Calculated properties

We ran rev-vdW-DF2 on atomic Ni adsorbed on Al/Ni-terminated NiAl(110) precovered with 6.4 Al(CH3) per nm² (0.94 nm² cell) and found that its shortest Ni–Al bond length between adsorbate and surface is 2.31 Å and its shortest bond from adsorbate Ni to surface Ni is 2.62 Å.